| Formula | Space group | Case | Method | Remark | Result |
|---|---|---|---|---|---|
| trigonal divanadium nitride | P3̄1m | K_V | optB86b-vdW on r2SCAN geometries | not checked against measurements | solution energy (against bulk K and bulk V) 6.85 eV |
| hexagonal vanadium aluminium carbide | P6₃/mmc | Ge_C | RPBE on r2SCAN geometries | not checked against measurements | solution energy (against bulk Ge and diamond) 4.84 eV |
| cubic wolfram | Pm3̄n | substitutional vanadium, most stable of the symmetry-inequivalent sites | DFT (r2SCAN) | not checked against measurements | solution energy (against bulk V) -0.26 eV |
| tetragonal moly disilicide | I4/mmm | Mnᵢ | PBEsol on r2SCAN geometries | not checked against measurements; may not be converged with the cell's size | solution energy (against bulk Mn) 4.54 eV |
| a-Al₃O₃N | - | one triplet O2 molecule, most favorable site in one cell, center to nearest glass atom 2.43 Å before insertion, shortest contact after insertion 2.54 Å for O–O | PBE0-D3(BJ) on r2SCAN+rVV10 geometries | not checked against measurements; a learned potential made the glass; bonds of the glass change; the search can miss sites where the gas takes an electron or reacts | solution energy (from the free gas, negative if bound) 0.89 eV |
| hexagonal tantalum disilicide | P6₂22 | Zr_Si, Δμ_i ≤ 0 and vacancy E_f ≥ 0 as the only bounds on the rich limits, no limits from other compounds | RPBE on r2SCAN geometries | not checked against measurements | solution energy (Ta-rich, Zr from bulk Zr) 1.24 eV; solution energy (Si-rich, Zr from bulk Zr) 1.91 eV |
| an extra Y atom in organosilicate glass (SiCOH) with CH2 as a quarter of its bridges | - | charge +3, Fermi level at mid-gap, mean over cells' lowest sites | PBEsol on r2SCAN geometries | not checked against measurements; the glass is a bond-switching model | solution energy (against bulk Y) 2.56 eV; solution energy (against a free Y atom) -2.05 eV |
| tetragonal dititanium nitride | P4₂/mnm | one Cl atom captured by the N monovacancy, Cl coordinated by 6 Ti, vacancy formation energy included, Cl referenced to Cl₂ gas and removed N to elemental N | PBEsol on rescaled r2SCAN geometries | not checked against measurements | solution energy (without zero-point energy) 3.99 eV; solution energy (with zero-point energy from r2SCAN) 4.05 eV |
| tetragonal ruthenium oxide | P4₂/mnm | one Cl atom captured by the Ru monovacancy, relative to the defect-free crystal, Cl adjacent to 1 O, HCl as Cl source and H₂ as by-product, pure Ru as reservoir for the removed Ru | r2SCAN+rVV10 on rescaled r2SCAN geometries | not checked against measurements; run without spin, though r2SCAN would give the crystal moments | solution energy (without zero-point energy) 6.57 eV; solution energy (with zero-point energy from r2SCAN) 6.58 eV |
| Ta4N3 | I4/mmm | Fe on Ta's site, vacancy-ordered rock-salt structure, the lowest of the inequivalent sites | DFT (r2SCAN) | not checked against measurements; the ideal crystal is unstable in this method | solution energy (against bulk Fe and bulk Ta) 1.33 eV |
| additional molybdenum atom in the amorphous CaMgSi₂O₆ matrix | - | q = +2, E_F = E_g/2 above the VBM, average of the lowest-energy sites of all cells | r2SCAN+rVV10 on r2SCAN geometries | not checked against measurements; a learned potential made the glass | solution energy (against bulk Mo) 1.86 eV; solution energy (against a free Mo atom) -4.13 eV |
| tetragonal Ru₂Al₃ | I4/mmm | Re_Ru, Δμ_i ≤ 0 and vacancy E_f ≥ 0 as the only bounds on the rich limits, no limits from other compounds | PBEsol on r2SCAN geometries | not checked against measurements | solution energy (Ru-rich, Re from bulk Re) 1.79 eV; solution energy (Al-rich, Re from bulk Re) 0.12 eV |
| interstitial Ir in amorphous SiOCN containing 11% H | - | q = -1, E_F = E_g/2 above the VBM, average of the lowest-energy sites of all cells | DD-PBE0 on r2SCAN geometries | not checked against measurements; the glass is a bond-switching model | solution energy (against a free Ir atom) -3.05 eV |
| ZrSi2 | Cmcm | interstitial Cr | DFT (r2SCAN) | not checked against measurements | solution energy (against bulk Cr) 0.57 eV |
| cubic trimolybdenum silicide | Pm3̄n | Ni_Mo, Δμ_i ≤ 0 and vacancy E_f ≥ 0 as the only bounds on the rich limits, no limits from other compounds | PBEsol on r2SCAN geometries | not checked against measurements | solution energy (Mo-rich, Ni from bulk Ni) 1.25 eV; solution energy (Si-rich, Ni from bulk Ni) 0.76 eV |
| WC | P-6m2 | interstitial Fe | optB86b-vdW on r2SCAN geometries | not checked against measurements | solution energy (against bulk Fe) 5.94 eV |